{"formula": "Hf₂CuGa", "sg": "Fm3̄m", "case": "Co_{Cu} center, 25% Co substitution", "xc": "r2SCAN+SOC", "remark": "doubtful: the run may have ended in a false, metastable or unconverged electronic or spin state", "D(E) averaged from about 0.4 eV below to about 0.4 eV above E_F [states/eV per atom]": 0.567}
{"formula": "TiSnS₂Se₂", "sg": "P3m1", "case": "neutral V_{S} center (site 3 of 4), 48-atom supercell, elemental reference states", "xc": "r2SCAN+rVV10", "remark": "doubtful: it includes the strain energy of another functional's geometry", "energy of formation [eV]": 2.52}
{"formula": "delafossite YCuO₂", "sg": "R3̄m", "experiment": "YCuO2 (phase not stated): optical gap = 3.5 eV", "xc": "PBEsol+SOC", "calculated largest energy gap near the Fermi level [eV]": 2.567, "calculated occupied-unoccupied gap [eV]": 2.567}
{"formula": "Hg₃S₂Se", "sg": "Cc", "case": "(010) slab, 12.7 Å thick layer", "xc": "vdW-DF2", "remark": "doubtful: it includes the strain energy of another functional's geometry", "specific surface energy [J m-2]": 0.30}
{"formula": "L21 VNi₂Al", "case": "(110) slab, 10.1 Å thick layer", "xc": "r²SCAN", "WF [eV]": 4.63}
{"formula": "ordered RuGe₀.₅Si₀.₅", "sg": "P2₁", "case": "(001) slab, 4.8 Å thick layer", "xc": "HSE06", "WF [eV]": 4.79}
{"formula": "RbSrCl₂Br", "sg": "P4/mbm", "xc": "r²SCAN", "calculated E_g^dir [eV]": 5.370}
{"formula": "Co₄NiCu₃", "sg": "R3̄m", "case": "neutral V_{Co} center (next to 6 Co and 6 Cu), supercell of 32 atoms", "xc": "PBEsol", "D(E) averaged from about 0.4 eV below to about 0.4 eV above E_F [states/eV per atom]": 1.104, "spin polarisation in the vicinity of the Fermi level [%]": -65.62, "net spin magnetic moment per cell [μ_B]": 25.59, "maximum local spin moment [μ_B]": 1.669}
{"formula": "KAgF₄", "sg": "I4/mcm", "case": "Cd_{Ag} center, substituted fraction x = 1/4", "xc": "HLE17", "calculated largest energy gap near the Fermi level [eV]": 5.346, "calculated occupied-unoccupied gap [eV]": 0.988}
{"formula": "TiTa₂Ru₄Al", "sg": "P4/mmm", "case": "(110) slab, 10.9 Å thick layer", "xc": "r2SCAN+SOC", "WF [eV]": 4.61}
{"formula": "YPd₅Al₂", "sg": "I4/mmm", "case": "(100) slab, 4.1 Å thick layer", "xc": "BEEF-vdW", "remark": "doubtful", "D(E) averaged from about 0.2 eV below to about 0.2 eV above E_F [states/eV per atom]": 0.586}
{"formula": "δ-Pd₂Al₃", "case": "vanadium on the Al site (6-fold site), substituted fraction x = 1/18", "xc": "PBEsol", "D(E) averaged from about 0.4 eV below to about 0.4 eV above E_F [states/eV per atom]": 0.367, "spin polarisation in the vicinity of the Fermi level [%]": 23.98, "maximum local spin moment [μ_B]": 1.868}
{"formula": "Cr₄SnS₈", "sg": "F4̄3m", "case": "(110) slab, 10.6 Å thick layer", "xc": "TM", "remark": "doubtful: it includes the strain energy of another functional's geometry", "specific surface energy [J m-2]": -0.07}
{"formula": "HfFeRhAl", "case": "(110) film, ~9 Å thick, outermost Al replaced by Ga", "xc": "HSE12", "calculated VBM–CBM gap [eV]": 0.00}
{"formula": "CrAsTe", "sg": "P2₁3", "case": "neutral As_{Cr} center, supercell of 24 atoms", "xc": "PBEsol+DMFT", "largest local d moment surviving at long times in the paramagnet [μ_B]": 3.410, "largest instantaneous d-shell magnetic moment [μ_B]": 3.613}
{"formula": "Ca2MgSe3", "sg": "Immm", "xc": "r2SCAN+D3(BJ)-ATM", "orientationally averaged effective hole mass (harmonic average) [m0]": 0.464}
{"formula": "Ta₃W₂N₅", "sg": "Amm2", "xc": "SOGGA", "D(E) averaged from about 0.4 eV below to about 0.4 eV above E_F [states/eV per atom]": 0.347}
{"formula": "PdSe2", "sg": "Pa-3", "case": "C substituting for Se, 1 in 16", "xc": "HSE06", "energy of substitution [eV]": 3.68}
{"formula": "In₆SnP₄As₂Sb", "sg": "C2", "case": "short dopant–dopant distance", "xc": "HSE06", "calculated largest energy gap near the Fermi level [eV]": 0.219, "calculated occupied-unoccupied gap [eV]": 0.000}
{"formula": "Sr₂Zn₄GaSn₃", "sg": "P4̄m2", "case": "Sb_{Sn} center (4-fold site), substituted fraction x = 1/12", "xc": "r2SCAN+D3(BJ)-ATM", "remark": "doubtful: it includes the strain energy of another functional's geometry", "energy of substitution [eV]": -0.06}
{"formula": "Sr₆SeTe₅", "sg": "C2/m", "case": "(010) slab, 20.8 Å thick layer", "xc": "r²SCAN", "conduction band minimum below the vacuum level [eV]": 2.59}
{"formula": "Lu2TiO5", "sg": "Cmcm", "case": "(001) surface, 15.4 Å film", "xc": "HSE03", "E_vac − E_VBM [eV]": 5.19}
{"formula": "HfMn₅O₆", "sg": "P6̄", "xc": "r2SCAN+rVV10", "remark": "not the ground state", "magnetization M [Bohr magnetons per atom]": 1.92}
{"formula": "LaIr₂Al₂", "case": "(100) film, ~8 Å thick, indexed on the ordered crystal's axes, outermost Al replaced by Ga", "xc": "HISS", "WF [eV]": 3.99}